First-principles data

DFT (r2SCAN) predicts that tetragonal AgCu$_{3}$Ti$_{8}$ (P4/mmm) has a σ$_{abs}$/V for a small spherical nanoparticle in water at λ = 400–700 nm of 15 μm²/μm³ and a σ$_{abs}$/V for a small spherical nanoparticle in water at λ = 700–1350 nm of 3.9 μm²/μm³.